(CH3)2NNH2 adsorbed on Ru(0001) precovered with 1.3 hfac per nm², 1.59 nm² cell, hfac: hexafluoroacetylacetonate by r²SCAN+rVV10//rev-vdW-DF2 (remark: the same calculation in rev-vdW-DF2 missed its lab check on clean surfaces; the clean surface's cell may differ in width) => shift in adsorption energy vs. the clean surface (positive if weaker) -0.66 eV
the reaction Rh(CH2CHCHCH2)(Cp)* → Rh(CH2CHCHCH)(Cp)* + H* on Rh(111) precovered with 1.9 (Cp) per nm², 1.57 nm² cell by harmonic transition-state theory on r²SCAN+rVV10//rev-vdW-DF2 (remark: the same calculation in rev-vdW-DF2 missed its lab check on clean surfaces' barriers; the slab's lower magnetic state isn't used; may be too fast, as any rise to the separated fragments isn't counted) => base-10 logarithm of the reaction probability per incident gas molecule at 300 °C, if not blocked by the layer 0.0
Nb in Im-3m, interstitial C next to a vacancy of Nb by RPBE (remark: not checked against measurements) => formation energy above that of the most favorable C site 2.69 eV
aqueous [Zr(C5H8NO2)(OH)3(H2O)], distorted octahedral, singlet, ligand bound by 1 amine N and 1 carboxyl O; ligand, in any protonation state: L-prolinate by ωB97M-V/SMD//B3LYP-D4 with no outer waters => IAO net charge q(Zr) 1.70 e, intrinsic atomic orbital charge on the L-prolinate ligand -0.47 e, mean q_IAO per OH ligand -0.46 e, sum of IAO atomic charges over the coordinated water molecule 0.15 e, maximum hydrogen IAO charge 0.435 e
amorphous In-Zn oxide (In:Zn = 1:3), Zn atom (bonded to 4 O; 2.95 Å from the defect) at an O vacancy with one H 3.7 Å away (charge -1; as H on metal; the missing O was bonded to 4 Zn; the metals nearest to the vacant site are Zn at 1.3 Å, Zn at 1.7 Å, Zn at 1.7 Å, Zn at 2.8 Å and In at 3.3 Å) by r2SCAN (remark: such values missed their lab check; a learned potential made the glass; it may ionize in a larger cell; metals trap two of the electrons, and in HSE06 such forms are almost never as stable as charge +1; includes a lasting rearrangement of the glass; the sign means little, as η is near 1) => C_Q(⁶⁷Zn) -10.1 MHz, asymmetry parameter η of the electric field gradient tensor 0.90
gas-phase dissociative ionization e⁻ + IrMe(CO)3 → IrMe(CO)2⁺ + CO + 2 e⁻ by CCSD(T)//ωB97X-D3(BJ) (remark: not checked against measurements) => 0 K thermochemical threshold energy 9.92 eV
(101) surface of α-cristobalite SiO2 with 4.9 Q³ silanols/nm², band of the Si-O stretch of OH bonded to Si (mixed with the bend of OH bonded to Si; motion of the slab's own bonds; 5 modes per cell) at the reacting site before the step O-H* + Hf(NEtMe)4 → O-Hf(NEtMe)3* + HNEtMe, cell covering 1.6 square nanometres by rev-vdW-DF2 (remark: such values missed their lab check in r2SCAN+rVV10) => intensity-weighted band centre (harmonic) 894 cm⁻¹
Ru2Al3 in I4/mmm, Os2Al3-type structure, in shear on (110) along [1-10], other stresses relaxed by r2SCAN => strain normal to the shear plane at 18.6% shear strain 1.8 %, strain normal to the shear plane at 19.2% shear strain 1.9 %, strain normal to the shear plane at 20.1% shear strain 2.0 %, strain normal to the shear plane at 21% shear strain 2.1 %